First-principles data

Q: What does SevenNet-0 (machine-learned potential) give for Hf2Mn3Ir (R-3m) (-1% biaxial strain in the (11-20) plane) (remark: not the ground state; doubtful: it relaxed to a cell whose proportions differ from the given one's by over 8%)?
A: The minimum optical phonon frequency ω_min at the Γ point (imaginary modes negative) is 78.19 cm^-1.

Task: estimate the r2SCAN result for BeHg4Se5 (I-4) (+2% biaxial strain in the (001) plane).
Answer: a-axis lattice constant 9.583 Å, lattice parameter c 5.824 Å, crystallographic density Dx 7.490 g/cm^3, average nearest-neighbour interatomic distance 2.468 Å, distance from mercury to the closest atom in its first coordination shell 2.670 Å and distance from Hg to its farthest first-shell neighbor 2.730 Å